Computed values

## trigonal Ni2Ga3 (#164), (0001) facet, slab: large
the study of adsorption in BEEF-vdW (on RPBE's structures) results
spread of the adsorption energy of H over BEEF-vdW's ensemble: 0.06 eV
spread of the adsorption energy of CO over BEEF-vdW's ensemble: 0.15 eV
spread of the adsorption energy of H less that of CO over BEEF-vdW's ensemble: 0.15 eV

## BaPd5As3 (Cmcm), interstitial H
r2SCAN results
remark: in a cell of 36 atoms
binding energy of one added H atom: -0.34 eV
volume that one added H atom takes up: 4.9 Å³

## GdBiCr2O8 (I-4m2)
r2SCAN+rVV10 results
remark: the magnetic order is undecided
largest atomic moment: 6.87 μB
magnetisation: 0.35 T
lead of parallel spins over the best other order: 0.0 meV per magnetic atom

## triclinic Al15Sn8TcO32 (#1)
r2SCAN results
largest atomic moment: 2.09 μB
magnetisation: 0.06 T

## ZrV2O6 (Cm)
r2SCAN+U results
volume: 11.3 Å³ per atom

## LiCuTe (F-43m)
r2SCANh results
magnetic moment: 0.00 μB per atom

## orthorhombic Sr2La2O5 (#64), (110) facet
r2SCAN results
surface energy: 0.92 J/m²

## La15Cu16ScO48 (R3)
r2SCAN+U results
shear modulus: 80 GPa
Young's modulus: 207 GPa

## rhombohedral La2Ir7 (#166), (0001) facet
r2SCAN results
remark: on (0001), O next to La, H to Ir and La
barrier to splitting adsorbed H2O in r2SCAN: 0.15 eV
transition-state energy for splitting H2O in r2SCAN: -0.656 eV

## monoclinic LiCr3O8 (#12)
HSE06 results
formation energy: -1.72 eV per atom

## monoclinic Ta2PtSe7 (#12)
r2SCAN+D4 results
calculated excess of a free layer's least direct gap over its band gap: 0.01 eV
depth of a free layer's highest filled level below the vacuum's: 5.24 eV
step in the vacuum level across a free layer: 0.00 eV
calculated excess of a free layer's band gap over the crystal's: 0.05 eV
net moment of a free layer: 0 μB per nm²

## tetragonal Li10Mg4O9 (#137)
r2SCAN results
calculated least direct gap: 4.67 eV

## cubic Y4Si3 (#220)
LDA results
calculated band gap: 0.00 eV

## tetragonal Hg3BeS4 (#121)
r2SCAN results
shear modulus: 22 GPa
Young's modulus: 60 GPa

## monoclinic ZrTiC (#12), face: (1 0 1), rich: C
r2SCAN results
surface energy of the lowest termination of (101) at the C-rich limit: 1.90 J/m²
work function of the lowest termination of (101) at the C-rich limit: 3.66 eV

## tetragonal BaLaSn (#139)
r2SCAN results
mean surface energy of the equilibrium shape: 0.50 J/m²
share of the equilibrium shape on its main form of face: 42 %
flatness of the equilibrium shape: 1.73
elongation of the equilibrium shape: 1
sphericity of the equilibrium shape: 0.88
formation energy of a 5 nm particle: -0.551 eV per atom

## hexagonal Mo2SeS3 (#194)
r2SCAN+rVV10 results
bulk modulus: 55 GPa

## orthorhombic LaPd6Cu6 (#71), (013) facet
r2SCAN results
surface energy: 1.55 J/m²

## tetragonal Mg3Ir4Sn (#139)
r2SCAN results
formation energy: -0.41 eV per atom

## rhombohedral AlVO3 (#148), (01-12) facet
r2SCAN+rVV10 results
semilocal electron affinity: 3.87 eV
semilocal ionisation energy: 4.20 eV

## orthorhombic Sc2Rh5Sn (#55)
r2SCAN results
volume: 15.6 Å³ per atom

## Tl2SnTe3 (Pnma), (001) surface
r2SCAN+rVV10 results
remark: perhaps lowered by a distortion
surface energy: 0.30 J/m²

## orthorhombic ZnTiN2 (#33)
derived from a search for surface states (r2SCAN+rVV10) results
remark: may differ on a face or cut of like energy
share of the crystal's semilocal gap that the face keeps: 63 %

## triclinic ScFe15Pt40 (#1)
r2SCAN results
formation energy: -0.28 eV per atom

## orthorhombic NaLa(CO3)2 (#26)
r2SCAN+rVV10 results
volume: 11.8 Å³ per atom

## NaFe47Ge16 (I4/mmm)
r2SCAN results
formation energy: -0.04 eV per atom

## As2Se3 (C2/m)
a fit to the RPA's screening (on r2SCAN's bands) results
inverse range of the screening: 1.21 Å⁻¹

## Cu2HgSiTe3Se (Cm)
HSE06 results
calculated band gap: 0.71 eV

## tetragonal LiLaCuGe2 (#119)
r2SCAN results
density: 6.31 g/cm³
energy above competing phases: -6 meV/atom
cohesive energy: 4.08 eV/atom
states at Fermi level: 0.28 per eV per atom

## Cs3P2I9 (P-3m1), (0001) surface
the study of adsorption in HSE06+D4 (starting from r2SCAN+rVV10's structures) results
adsorption energy of CO by HSE06+D4: -0.16 eV

## rhombohedral Na3AuSe2 (#167)
G0W0 with spin-orbit coupling results
calculated band gap: 3.69 eV

## triclinic Ca3Co16GaO32 (#1)
r2SCAN+U results
formation energy: -1.37 eV per atom